DFT results

Crystal  System  Functional  Remark  Interstitial antimony binding energy [eV]
linnaeite (cobalt(II,III) sulfide)  Sb interstitial defect  r²SCAN  with one Co atom pushed out of its site, may include the filling of a band, with the framework broken  -2.86